Computed values

Crystal	Space group	System	Functional	Remark	Result
Pd3Te2	Cmcm	-	r²SCAN	with most of the surface rearranged	elongation of the equilibrium shape 1.12; flatness of the equilibrium shape 1.251; share of the equilibrium shape on its main form of face 18 %; mean surface energy of the equilibrium shape 0.59 J/m²; formation energy of a 5 nm particle -0.243 eV per atom; sphericity of the equilibrium shape 0.94
K2AlF5	P4/mmm	-	r²SCAN	-	net moment 0.00 μB per atom
Sm-Cu-Tl compound Sm₂Cu₂Tl	P4/mbm, No. 127	(2 0 1)-oriented surface	RPBE	-	adsorption energy of H by RPBE -0.60 eV; adsorption energy of OH by RPBE -1.62 eV; adsorption energy of H less that of OH by RPBE 1.02 eV
Ag₂B₂TeS₃	C2, No. 5	-	r²SCAN	-	volume 17.8 Å³ per atom
Ge₅As₂Te₈	P3̄m1, No. 164	-	r2SCAN+rVV10	-	net moment 0.00 μB per atom
AgCuZrTe3	C2/m	-	HSE	-	calculated least direct gap 0.83 eV; calculated band gap with spin-orbit coupling 0.46 eV
niobium fluoride NbF₄	I4/mmm, No. 139	-	r2SCAN+rVV10	-	net moment 0.00 μB per atom
manganese iron germanide Mn₃FeGe₂	Amm2, No. 38	-	r2SCAN+rVV10	-	energy of formation -0.11 eV per atom